DFT results

Within optB88-vdW//PBE0-D3(BJ), the gas-phase reaction Pt(CH2CHCH2)2 → Pt + CH2CHCH2CH2CHCH2 (remark: the same calculation in ωB97M-V missed its lab check on main-group barriers; the saddle lies below the separated products; the products need a change of spin) is found to have a ΔH‡_298 (single step) of 190.5 kJ mol⁻¹. Hf0.5Zr0.5O2:Gd (Pca2₁, 6.25% cation-site substitution, 1.56% of O sites vacant for charge balance) (epitaxial constraint: polar phase (001), biaxial strain 0%, orientation of lowest energy for this phase, 1 SQS, Hf15Zr15Gd2O63) was studied in GGA-PBEsol (remark: not checked against measurements), where its energy above the polar Pca2_1 film equals 0.0 meV per formula unit. Ni(Me-amd)2 adsorbed on Si-terminated NiSi2(111) (Me-amd: N,N'-dimethylacetamidinate) was studied in rev-vdW-DF2, where its change in zero-point vibrational energy (ZPVE) upon adsorption equals 0.08 eV, its Bader charge on the adsorbate (net) equals -1.17 e, its adsorption-induced work function shift Δφ for a surface area of 1.54 nm² per adsorbate equals -1.39 eV and its highest harmonic wavenumber of the adsorbate equals 3057 1/cm. a rearranged configuration of the OH-covered amorphous SiO2 surface after exchange of 1.4 OH groups per nm² for F (surface area of 1.45 nm² per cell) was studied in HSE06//r2SCAN+rVV10 (remark: one patch of a glass that a learned potential made), where its vacuum potential energy step change from the unmodified surface, relative to the deep-slab potential equals 0.39 eV. The band of the bend of OH bonded to two In (one mode per cell) at the reacting site before the step O-H* + HfCl4 → O-HfCl3* + HCl on bixbyite In2O3(111) hydroxylated to 3.4 bridging OH groups per nm² (in-plane cell area of 1.8 nm²) was studied in GGA-PBEsol (remark: such values missed their lab check in r2SCAN+rVV10), where its harmonic vibrational frequency equals 750 1/cm. H2O on clean Si(100)-p(2×2) with buckled dimers (molecularly adsorbed at 0.85 per nm²) was studied in r2SCAN+rVV10, where its Bader charge on the adsorbate (net, positive for electron loss) equals -0.04 e and its vacuum energy level shift on adsorption equals -0.60 eV. A C atom (bonded to H, 2 C and Hf; one of 5 alike) of intact adsorbed HfCp(NMe2)3 on adsorbate-free Ru(0001) (0.99 nm⁻² coverage) was studied in r2SCAN on r2SCAN+rVV10 geometries, where its atoms-in-molecules (AIM) charge on C in the ground state equals -0.16 e and its full span of initial-state C 1s XPS shifts within the set of like atoms (highest − lowest) equals 0.13 eV. Cl on O's site in a stack of monoclinic ZrO2(010) between TiN(001) electrodes with 5.5 more O per nm² (10.4 Å from the electrode's outer plane at interface 1, in the monoclinic ZrO2, at a site bonded to 3 Zr, 9.2×10¹³ per cm²) was studied in HSE06 hybrid DFT (remark: one site in one model; not checked against measurements), where its defect formation energy at the electrode Fermi level, referenced to Cl2 and O2 molecules equals 4.45 eV. the gas-phase reaction HfCp2Cl2 + HOSiH2OSiH2OH → Hf(OSiH2OSiH2OH)CpCl2 + CpH (second reactant: a molecular model of a pair of neighbouring silanols; surface modeled: silica) was studied in transition-state theory with Eckart tunneling on PBE0-D3(BJ)//ωB97X-D3(BJ) (remark: not checked against measurements; a proton relay through the neighboring OH wasn't searched, and can be far lower), where its decadic logarithm of the reaction rate constant in cm³ per molecule per second at 100 °C in the high-pressure limit equals -21.7, its decadic logarithm of the reaction rate constant in cm³ per molecule per second at 200 °C in the high-pressure limit equals -20.7, its decadic logarithm of the reaction rate constant in cm³ per molecule per second at 300 °C in the high-pressure limit equals -20.1 and its decadic logarithm of the reaction rate constant in cm³ per molecule per second at 400 °C in the high-pressure limit equals -19.6. A surface Rh atom (bonded to 9 Rh, and to N of the adsorbate; 0.2 Å above the adsorbate-free surface's top heavy atom) beside intact adsorbed N2 on adsorbate-free Rh(111) (1.01 nm⁻² coverage) was studied in r2SCAN on r2SCAN+rVV10 geometries, where its atoms-in-molecules (AIM) charge on Rh in the ground state equals 0.14 e and its Bader charge of Rh with the core hole (hole charge included) equals 0.01 e. Within transition-state theory on ωB97M-V//r2SCAN+rVV10, the reaction N-H* + HfCl4 → N-HfCl3* + HCl on amorphous Si3N4 with 4.3 NH2 and 4.3 NH per nm² (1.16 nm² cell, gas at 10 Pa) (remark: r2SCAN+rVV10 missed its lab check on sticking probabilities; its edge-sharing tetrahedra may be unusually reactive; one patch of a glass that a learned potential made; the slab has a lower form) is found to have a k_B T² d ln k/dT for the reaction from the adsorbed state at 250 °C of 0.84 eV, a decadic logarithm of the rate coefficient in s⁻¹ for reaction out of the adsorbed state at 250 °C of 3.9, a base-10 logarithm of the reverse rate coefficient in s⁻¹ at 250 °C of 12.1 and a log10 of the reactive sticking probability at 250 °C of 0.0. Within scalar-relativistic LDA, an isolated pair of neutral Lu and Os atoms (lowest electronic state found, relative to the separate atoms) (remark: not checked against measurements) is found to have an interatomic potential at 0.45 Å of 7136.6 eV, an interatomic potential at 0.5 Å of 5014.5 eV, an interatomic potential at 0.6 Å of 2539.0 eV, an interatomic potential at 0.7 Å of 1359.7 eV, an interatomic potential at 0.8 Å of 762.3 eV and an interatomic potential at 0.9 Å of 437.2 eV. Within HSE06 on r2SCAN geometries, 4H-SiC (P63mc) with Sn on 6.25% of the C sites (3.0×10²¹ cm⁻³) (periodic array of neutral dopants, site beside 4 Si (hexagonal), at the undoped r2SCAN lattice, site symmetry 3m, no spin-orbit coupling) (remark: not checked against measurements; another form is close in energy, and other methods may prefer it; the doped cell is a semimetal) is found to have a calculated mean energy of the second-lowest impurity band in the gap (above the valence band edge) of 1.16 eV, a calculated bottom of the second-lowest impurity band in the gap (above the valence band edge) of 0.73 eV, a calculated top of the second-lowest impurity band in the gap (above the valence band edge) of 1.65 eV, a filling of the second-lowest impurity band in the gap of 100 %, a share on Sn of the second-lowest impurity band in the gap of 36 % and a share on Sn's neighbors of the second-lowest impurity band in the gap of 21 %. An O atom (bonded to 3 Ga; 2.47 Å from the defect) at an O vacancy (charge 0; the missing O was bonded to 3 Ga; nearest metals Ga at 1.6 Å, Ga at 1.6 Å, Ga at 3.0 Å, Ga at 3.1 Å and Ga at 3.8 Å) in amorphous Ga2O3 was studied in r2SCAN meta-GGA (remark: such values missed their lab check; a learned potential made the glass; the sign means little, as η is near 1), where its ¹⁷O quadrupole coupling constant (C_Q) equals 5.15 MHz and its EFG asymmetry parameter η equals 0.98. Within r2SCAN meta-GGA, a Ga atom (bonded to 5 O; 3.72 Å from the defect) at an O vacancy (charge +2; the missing O was bonded to 1 In and 2 Ga; nearest metals In at 2.2 Å, Ga at 2.7 Å, Ga at 2.8 Å, In at 3.3 Å and Ga at 3.5 Å) in amorphous In-Ga-Zn oxide (In:Ga:Zn = 1:4:1) (remark: such values missed their lab check; a learned potential made the glass) is found to have a nuclear quadrupole coupling constant C_Q of ⁷¹Ga of -13.7 MHz and an EFG asymmetry parameter η of 0.62. A C atom (bonded to 3 H and Al; one of 2 alike) of intact adsorbed AlMe2Cl on amorphous Al2O3 with 7.2 F per nm² (coverage 0.90 per nm²) was studied in PBEsol ΔSCF on r2SCAN+rVV10 geometries (remark: not checked against measurements; one small patch, and a learned potential made the glass; the surface is metastable, as it has a lower form; a bond of the surface opens), where its ΔBE(C 1s) vs. C bonded to 3 H and Al in AlMe2Cl(g) equals -0.62 eV. An O atom (neighbours Ga at 1.84 Å (which has 4 O), Ga at 1.89 Å (3 O), Ga at 1.91 Å (5 O); 3.19 Å from the defect) at an O vacancy (charge +1; the missing O was bonded to 1 Ga and 2 Zn; nearest metals Ga at 1.9 Å, Zn at 2.3 Å, Zn at 2.5 Å, Ga at 3.3 Å and Ga at 3.5 Å) in amorphous Ga-Zn-O with Ga:Zn = 5:1 was studied in r2SCAN meta-GGA (remark: a learned potential made the glass; this form is never the stable one in HSE06), where its N_s↑ − N_s↓ in the atom's PAW sphere equals 0.007 electrons and its p component of the local spin magnetization in the PAW sphere equals 0.043 electrons. Within r2SCAN meta-GGA, amorphous indium gallium zinc oxide (In:Ga:Zn = 1:3:2 in atomic ratio) with interstitial hydrogen (-1 charge, hydroxyl H on an O linked to Ga at 2.05 Å and Zn at 2.09, 2.30 Å, next O at 2.21 Å from H) (remark: a learned potential made the glass; this method's wavenumbers just missed their lab check) is found to have a harmonic O–H stretch wavenumber of 3630 1/cm, a d_O-H of 0.971 Å and a q_Bader(H) of 0.57 e. gaseous MgCp2(SMe2) was studied in PBE0-D3(BJ), where its shortest Mg-C bond in the coordination sphere of the central atom equals 2.389 Å, its longest Mg–C coordination distance at the Mg center equals 2.396 Å, its distance from the central Mg to the ligand S atom equals 2.751 Å, its intrinsic atomic orbital charge on the central Mg equals 1.73 e and its q_Bader(Mg), central atom equals 1.72 e. Within r2SCAN-D4//ωB97X-D3(BJ), the gas-phase reaction Si(CH3)3(NHSi(CH3)3) + Si(OH)2(OSiH3)2 → Si(CH3)3(OSi(OH)(OSiH3)2) + Si(CH3)3(NH2) (second reactant: a molecular model of a geminal silanol; surface modeled: silica) (remark: not checked against measurements) is found to have a ΔH_rxn at 298 K of -61.3 kJ mol⁻¹. Within transition-state theory on rev-vdW-DF2//r2SCAN+rVV10, MoO2Cl2 adsorbed on a full inhibitor layer of trimethoxy(propyl)silane (bound by Si(nPr)(OMe)3 + H* → SiC5H13O2* + CH4O; 1.8 per nm²) on TiN(111) with a full monolayer of O at the next-layer N lattice sites and 1/3 ML H bonded to O (A = 1.62 nm² per cell) (remark: not checked against measurements; the adsorbed precursor is ionized, so this holds only at about one per cell; with estimated vibrations) is found to have an Arrhenius E_des for intact molecular desorption at 400 °C of 0.51 eV, a log10[k_des,mol (s⁻¹)] at 250 °C of 11.4 and a log10[k_des,mol (s⁻¹)] at 400 °C of 12.6. gaseous Mo(NH2) (name: amidomolybdenum) was studied in CCSD(T)//ωB97X-D3(BJ) (remark: not checked against measurements; a structure keeps a stray imaginary mode), where its vertical IP equals 6.78 eV, its AIE equals 6.71 eV, its EA_v equals 0.64 eV and its electron affinity (adiabatic) equals 0.69 eV. Within RPBE on rescaled PBEsol geometries, a free-standing (0001) slab, 1.19 nm thick, of Co (P63/mmc) ([1-100] transport, 6 ML slab, 300 K) (remark: not checked against measurements; a lower magnetic state may have been missed) is found to have a ballistic Landauer conductance per unit width at μ − E_F = -0.2 eV of 16.1 G₀/nm, a ballistic Landauer conductance per unit width at μ − E_F = -0.1 eV of 15.5 G₀/nm, a ballistic Landauer conductance per unit width at μ − E_F = +0.1 eV of 18.6 G₀/nm and a ballistic Landauer conductance per unit width at μ − E_F = +0.2 eV of 19.1 G₀/nm. Within r2SCAN+rVV10, a short-circuited NiSi2(111)/Al0.75Sc0.25N(0001)/NiSi2(111) capacitor with a wurtzite film and Si-terminated electrodes (8 cation planes thick, ordered alloy with zigzag chains of the rarer cation, fluorite-type NiSi2 strained to fit the film, abrupt single-domain model) (remark: this method missed its lab check; includes any change in the interface's bonding) is found to have a ferroelectric modulation of the electron barrier height (polarisation away from minus towards the electrode) of 0.08 eV, a Δφ_Bn on switching P from pointing toward the electrode to pointing away from it, scaled to the thick-film limit of 0.08 eV and a screening length λ_eff of 0.003 Å. Within r2SCAN on r2SCAN+rVV10 geometries, a surface Si atom (bonded to 3 Co and Si, and to N of the adsorbate; 0.1 Å above the adsorbate-free surface's top heavy atom) beside reacted SiH2(NEt2)2 (split into C8H21N2Si (on Co and Si) and H (on Co)) on bare CoSi2(111) slab whose topmost trilayer is Si–Co–Si (0.91 nm⁻² coverage) (remark: other products may be lower) is found to have an atoms-in-molecules (AIM) charge on Si in the ground state of 0.87 e and a Bader charge of Si with the core hole (hole charge included) of 0.00 e. Within PBE0-D3(BJ)//ωB97X-D3(BJ), the gas-phase ion-pair formation e⁻ + GeH3(OSiMe3) → GeH3⁻ + OSiMe3⁺ (rearranged) + e⁻ (remark: not checked against measurements) is found to have a thermodynamic energy threshold E_thr at 0 K of 8.71 eV. The point defect B_{Ga} in GaP (charge-neutral) was studied in r2SCAN + T-matrix and Boltzmann transport (remark: this method missed its lab check), where its defect concentration for a 10% reduction in lattice thermal conductivity at room temperature equals 1.2e+19 cm⁻³ and its defect concentration for a 50% reduction in lattice thermal conductivity at room temperature equals 1.6e+20 cm⁻³. The reaction Zn(NH3)* + NH3(g) → Zn(NH3)2* at a top Zn atom (originally bonded to 4 F and 1 O) on fluorinated (10-10) facet of wurtzite-phase ZnO carrying 11.9 F per square nanometre (surface area of 1.34 nm² per cell) was studied in RPBE//r2SCAN+rVV10 (remark: not checked against measurements; the surface is metastable, as it has a lower form), where its ΔE of ligand uptake equals -0.51 eV. a shorted MIM capacitor with a wurtzite AlN(0001) dielectric and Rh(111) electrodes (8 cation planes thick, fcc Rh strained to fit the film, abrupt single-domain model, at the interface that the polarization points toward) was studied in r2SCAN+rVV10 (remark: not checked against measurements), where its Al(film)–Rh(electrode) contacts per unit interface area equals 28.0 per nm², its length of the shortest contact between aluminum in the film and rhodium in the electrode equals 2.49 Å and its average length of interfacial contacts between Al atoms of the film and Rh atoms of the electrode equals 2.79 Å. Within detailed balance with unit sticking on RPBE//rev-vdW-DF2, cyclo[CH2CH2CH2CHCH] on the Ni termination of δ-Ni2Si(100) (cell axes b < a < c) (remark: the same calculation in rev-vdW-DF2 missed its lab check on binding energies) is found to have a log10 of the thermal desorption rate constant k_des in s⁻¹ at 200 °C of 12.4, a log10 of the thermal desorption rate constant k_des in s⁻¹ at 300 °C of 13.3 and a log10 of the thermal desorption rate constant k_des in s⁻¹ at 400 °C of 13.8. The H_{i}–Ga_{Ge} complex in Ge (at the measured lattice, charge 0, atom: Ge with 1 H at 1.58 Å and 3 Ge at 2.43 Å, 1.6 Å from the defect) was studied in HSE06 ΔSCF on r2SCAN geometries (remark: such values missed their lab check; one k-point can split like atoms by about 0.3 eV), where its Ge 2p core-level shift (CLS) referenced to the ideal bulk crystal equals 0.34 eV. Within ωB97M-V//ωB97X-D3(BJ), gaseous PhCHO (name: benzaldehyde) is found to have a C 2p weight in the hole orbital created by vertical ionization of 90 %, an O 2p weight in the hole orbital created by vertical ionization of 8 % and a root-mean-square (RMS) radius of the orbital from which the electron is removed in vertical ionization of 2.0 Å.